gaseous Ta(NtBu)(NEtMe)3⁻, doublet, anion of: (tert-butylimido)tris(ethylmethylamido)tantalum (TBTEMT) / ωB97X-D3(BJ) (remark: the ion is at best metastable) / lowest Hirshfeld spin population on one ethylmethylamido ligand 0.03 / highest Hirshfeld spin population on one ethylmethylamido ligand 0.10